Q: What does PBEsol give for the (0001) surface of Ag1 Pd2 Sc4 (R-3m, #166) (14.8 Å film)?
A: The calculated band gap is 0.0 eV.

Q: What does r2SCAN give for Al1 C1 Cr1 Ti1 (P-6m2, #187)?
A: The formation energy is -0.4 eV per atom.

Task: estimate the r2SCAN result for Ag2 B2 S1 Se3 (P1, #1).
Answer: volume 18 Å³ per atom

Task: estimate the r2SCAN result for the (0001) surface of Bi3 Mn2 (R-3c, #167) (8.7 Å film).
Answer: magnetic moment 1.5 μB per atom

Task: estimate the HSE06 result for Ba substituting for La in La2Ag3CuAl4 (C222) (1 in 6).
Answer: density of states within about 0.4 eV of the Fermi level 0.484 states/eV per atom

Q: What does r2SCAN give for a neutral O interstitial in HgSb2 (P-3m1) (27-atom cell, Sb-rich)?
A: The formation energy is -1.0 eV.

Task: estimate the HSE06 result for the Si_{P} defect (site 3 of 4) in As1 In4 P2 Sb1 (Cm, #8) (1 in 8).
Answer: calculated widest gap near the Fermi level 0.448 eV and calculated gap between filled and empty levels 0.000 eV

Task: estimate the LDA result for the V_{Se}[0] defect (next to 1 Sn and 2 Ti) in a sheet of Se8 Sn1 Ti2 Zr1 (24-atom cell) (remark: doubtful).
Answer: ionization energy 6.0 eV

Q: What does HSE06 give for the (100) surface of Cu1 K2 S4 V1 (Fddd, #70) (5.3 Å film)?
A: The magnetic moment is 0.1 μB per atom.

Q: What does PBEsol give for the V_{Cr}[0] defect in Cr1 Li1 O4 Rb1 (P31c, #159) (42-atom cell)?
A: The net spin moment of the cell is 6 μB and the largest spin moment on one atom is 1.389 μB.

Q: What does LDA give for the (11-20) surface of Ag1 La1 Se1 Te1 (R-3m, #166) (11.8 Å film)?
A: The electron affinity is 3.3 eV.

Task: estimate the HSE06 result for the Mg_{In} defect in Ag1 Au1 In1 (I4mm, #107) (11.1% Mg).
Answer: density of states within about 0.4 eV of the Fermi level 0.259 states/eV per atom